First-principles data

substitutional Ti on one Si site 1.9 Å below the Si-terminated TaSi2(10-12) surface / rev-vdW-DF2 / h_Ti above the clean-surface top atomic plane -2.03 angstrom / displacement Δr of Ti from its nominal lattice site 0.20 angstrom / distance from the titanium atom to its nearest silicon neighbor 2.62 angstrom / distance from the titanium atom to its nearest tantalum neighbor 2.63 angstrom / partial charge on Ti from Bader analysis 0.98 e / maximum host-atom displacement 0.16 angstrom